Calculated properties

Q: What does binary-encounter-Bethe (BEB) theory on G0W0 levels//ωB97X-D3(BJ) give for gaseous Ti(NH2)2(NMe2)2 (name: diamidobis(dimethylamido)titanium) (remark: not checked against measurements)?
A: The total EI cross section (70 eV) is 28.2 Å², the total EI cross section (100 eV) is 27.4 Å², the total EI cross section (200 eV) is 21.8 Å², the total EI cross section (500 eV) is 12.8 Å² and the total EI cross section (1000 eV) is 7.78 Å².